First-principles data

Task: estimate the TASK result for CoCu$_5$ (space group P4/mmm, tetragonal).
Answer: net moment 0.32 μB/atom